First-principles data

When Mg₁₄CoZn (space group Amm2) is calculated with DFT (r2SCAN), the spontaneous magnetization is 0.052 T and the spin polarisation at the Fermi level is -4 %.
When Sr2Mg3InSn4 (space group P-4m2) is calculated with DFT (r2SCAN), the volume-normalised absorption cross-section of a small spherical particle in water over 400–700 nm is 10 μm²/μm³ and the volume-normalised absorption cross-section of a small spherical particle in water over 700–1350 nm is 6.4 μm²/μm³.
When TbTiSi (space group P4/nmm) is calculated with DFT (r2SCAN), the volume-normalised absorption cross-section of a small spherical particle in water over 400–700 nm is 14 μm²/μm³ and the volume-normalised absorption cross-section of a small spherical particle in water over 700–1350 nm is 5.7 μm²/μm³.
When Sr₃Al₂WO₉ (space group P3̄m1) is calculated with DFT (r2SCAN), the average Bader charge of Sr is 1.62 e, the average Bader charge of Al is 2.60 e, the average Bader charge of W is 3.10 e and the average Bader charge of O is -1.46 e.
When KCoTiO₄ (space group I4̄) is calculated with r2SCAN+U shifted to the HSE06 gap, the optical absorption edge at 1 μm⁻¹ (direct transitions only) is 3.27 eV, the theoretical energy difference ΔE (absorption onset minus band gap) is 0.41 eV, the optical absorption edge at 10 μm⁻¹ (direct transitions only) is 3.71 eV, the coefficient of direct absorption for 589 nm light is 0.00 per μm and the limiting efficiency of a 0.5-micrometre-thick solar cell based on the direct absorption spectrum is 3.1 %.
When silver tetrathiophosphate (space group Pmn2₁) is calculated with DFT (r2SCAN), the effective mass of electrons is 0.26 m0.
We ran DFT (r2SCAN) on Ni₃Rh₄ (space group Cm) and found that its formation energy per atom is 0.03 eV/atom.
We ran r2SCAN+U on La₃Mn₂Sb₃O₁₄ (space group R3̄m) and found that its antimony 5s occupation number per atom is 0.7, its occupied Sb 5s band centre relative to the VBM is -9.34 eV, its antimony 5p occupation number per atom is 1.1, its occupied Sb 5p band centre relative to the VBM is -6.00 eV, its oxygen 2p occupation number per atom is 5.0 and its occupied O 2p band centre relative to the VBM is -3.60 eV.
When RaEu₂NiO₅ (space group Immm) is calculated with r2SCAN+U, the effective electron mass in the b direction is 13 m0, the electron effective mass along a is 14 m0 and the effective electron mass in the c direction is 15 m0.
We ran DFT (r2SCAN) on FrHgF3 (space group Pm-3m) and found that its electric field gradient (EFG) V_zz at francium nuclei is 0.00 ×10²¹ V/m², its electric field gradient (EFG) V_zz at mercury nuclei is 0.00 ×10²¹ V/m², its electric field gradient (EFG) V_zz at fluorine nuclei is 12.3 ×10²¹ V/m² and its EFG asymmetry parameter η at the F site is 0.00.
When the 237Np Mössbauer spectrum of Na2NpPuS4 (space group P2/m) is calculated with DFT (r2SCAN), the chemical isomer shift of neptunium with respect to NpAl₂ is 21 mm/s.
When ordered CuIn₀.₅Ga₀.₅S₂ (space group I4̄2m) is calculated with GW (G₀W₀@r2SCAN), the quasi-particle pole strength at the valence band top is 0.70 and the quasi-particle pole strength at the conduction band bottom is 0.78.